Calculations on the reaction BuSH → SBu* + H* (by S-H scission, opening one of the surface's Si-O bonds; BuSH = butanethiol) on amorphous SiO2 with 4.1 OH/nm² (1.45 nm² cell, gas at 10 Pa) with transition-state theory on rev-vdW-DF2//r2SCAN+rVV10 (remark: this method missed its lab check on sticking probabilities; a lower path may exist; one patch of a glass that a learned potential made; the slab has a lower form; with estimated vibrations) yield a log10 of the rate constant from the adsorbed state in s⁻¹ at 250 °C of -1.7.